Task: estimate the PBEsol on r2SCAN+rVV10 geometries result for a free-standing (101) film of 6 cation layers cut from tetragonal (P42/nmc) HfO2 (indexed on a 3.6 × 3.6 × 5.2 Å cell, bare, doped with 1 Ba for Hf and 1 O vacancy per 45 Å² cell, dopants in the second cation layer) (remark: the same calculation in r2SCAN+rVV10 missed its lab check; the doped film is only metastable; includes the doped film's leaving its phase with the dopants in the middle).
Answer: segregation energy from the film's middle (negative if favorable) -0.085 eV per Ba